Simulation summary

Compound & Space group & System & Theory & Remark & Formation energy E_f [eV] \\
\hline
Pd2AgSn2 & P3m1 & neutral palladium-on-silver antisite (Pd_Ag), 30-atom cell, from the pure elements & SevenNet-l3i5 (machine-learned potential) & - & -0.5 \\
Ge2PbC3 & P3m1 & neutral Ge vacancy (site 2 of 2), 24-atom cell, from the pure elements & PET-OMat-S (machine-learned potential) & - & 3.9 \\
Mg5ZnO6 & Cmmm & neutral magnesium-site vacancy (V_Mg) (site 3 of 3), 24-atom cell, from the pure elements & DFT (PBEsol) & - & 7.8 \\
delafossite CuRhO2 & R-3m & neutral Rh interstitial, 28-atom cell, from the pure elements & DFT (PBE) & - & 3.2 \\
Pb6Zn2S3Se5 & Pm & neutral lead-on-sulfur antisite (Pb_S) (next to 3 Pb), 32-atom cell, from the pure elements & PET-OMat-S (machine-learned potential) & - & 2.9 \\
W4SSe7 & P3m1 & neutral selenium-site vacancy (V_Se) (site 6 of 7), 36-atom cell, from the pure elements & optB88-vdW & doubtful: it includes the strain energy of another functional's geometry & 2.7 \\
half-Heusler lanthanum platinum bismuthide & - & neutral platinum-on-bismuth antisite (Pt_Bi), 24-atom cell, from the pure elements & r²SCAN+rVV10 & doubtful: it includes the strain energy of another functional's geometry & 1.9 \\
MoSi3C4 & P3m1 & neutral silicon-on-molybdenum antisite (Si_Mo), 32-atom cell, from the pure elements & r2SCAN meta-GGA & - & -0.5 \\
Mg4Ta2Se9 & P-3c1 & neutral interstitial oxygen atom (O_i), 30-atom cell, from the pure elements & WC & doubtful: it includes the strain energy of another functional's geometry & -2.0 \\
CoNiSi4 & P4/mmm & neutral nickel-site vacancy (V_Ni), 24-atom cell, from the pure elements & optB86b-vdW & doubtful: it includes the strain energy of another functional's geometry & 2.4 \\
CdZn3Sn2O8 & Imm2 & neutral native tin interstitial (Sn_i), 28-atom cell, from the pure elements & DFT (PBEsol) & - & 3.8 \\
SrMg2 & P63/mmc & neutral magnesium-site vacancy (V_Mg) (site 1 of 2), 36-atom cell, Mg-rich & AM05 & doubtful: it includes the strain energy of another functional's geometry & 0.9 \\
MgIn2Se4 (magnesium indium selenide) & R-3m & neutral native indium interstitial (In_i), 28-atom cell, from the pure elements & rev-vdW-DF2 & - & 1.4 \\
Hg2Zn4S5Se & Cm & neutral zinc-site vacancy (V_Zn) (site 1 of 4), 36-atom cell, from the pure elements & SevenNet-l3i5+D3(BJ) (machine-learned potential) & - & 2.5 \\
LiCrSSe & R3m & neutral sulfur-site vacancy (V_S), 28-atom cell, from the pure elements & DFT (PBE) & - & 3.0 \\
Ti2CoNi3Si6 & Amm2 & neutral nickel-on-silicon antisite (Ni_Si) (next to 2 Co, 2 Ni, 4 Si and 2 Ti), 24-atom cell, from the pure elements & PET-OMat-S (machine-learned potential) & - & 1.1 \\
KZn4As3 & P4/mmm & neutral zinc-on-arsenic antisite (Zn_As) (8-fold site), 32-atom cell, from the pure elements & DFT-LDA & doubtful: it includes the strain energy of another functional's geometry & 1.5 \\
calcite calcium carbonate & R-3c & neutral oxygen-site vacancy (V_O), 40-atom cell, from the pure elements & DFT (PBEsol) & - & 5.0 \\
Hf3Zr2N5 & R-3m & neutral H interstitial, 30-atom cell, from the pure elements & optB88-vdW & doubtful: it includes the strain energy of another functional's geometry & 1.3 \\
InAlAs2 & Ima2 & neutral aluminum-site vacancy (V_Al) (site 2 of 2), 32-atom cell, from the pure elements & MACE-MPA-0 (machine-learned potential) & - & 2.6 \\
IrCoSi4 & R-3m & neutral Si vacancy (10-fold site), 24-atom cell, from the pure elements & DFT (PBEsol) & - & 2.6 \\
Al5InGa2P6As2 & P1 & neutral P vacancy (site 3 of 6), 32-atom cell, from the pure elements & DFT (PBEsol) & - & 3.8 \\
Ga5AlAs6 & P1 & neutral Al-on-Ga antisite (site 3 of 5), 24-atom cell, from the pure elements & DFT (PBE) & doubtful: it includes the strain energy of another functional's geometry & -0.3 \\
Pb3SiC2 & - & neutral silicon-site vacancy (V_Si) in a sheet, 24-atom cell, from the pure elements & DFT (PBEsol) & - & 2.2 \\
MgSb2O6 & P42/mnm & neutral O vacancy (site 2 of 2), 36-atom cell, from the pure elements & r2SCAN meta-GGA & - & 4.2 \\
HfZrCN & R3m & neutral zirconium-site vacancy (V_Zr), 28-atom cell, from the pure elements & DFT-LDA & - & 6.0 \\
PbSnSSe & R3m & neutral tin-on-sulfur antisite (Sn_S), 28-atom cell, from the pure elements & DFT-LDA & doubtful: it includes the strain energy of another functional's geometry & 2.2 \\
rock-salt rubidium iodide & Fm-3m & neutral interstitial copper atom (Cu_i), 32-atom cell, I-rich & MACE-MPA-0 (machine-learned potential) & - & 2.0 \\
Ag3Zn3Ge2 & Pmm2 & neutral silver-site vacancy (V_Ag) (site 1 of 2), 32-atom cell, from the pure elements & DFT (PBE) & - & 0.3 \\
InTe (indium(II) telluride) & P63/mmc & neutral tellurium-site vacancy (V_Te), 32-atom cell, Te-rich & SevenNet-0+D3(BJ) (machine-learned potential) & - & 1.6 \\
MgSnO2 & Pm & neutral O vacancy (site 4 of 6), 24-atom cell, from the pure elements & PBE+D3(BJ) & - & 5.9 \\
In2Ga3AlAs6 & P1 & neutral aluminum-on-arsenic antisite (Al_As) (site 6 of 6), 24-atom cell, from the pure elements & r2SCAN meta-GGA & - & 3.2 \\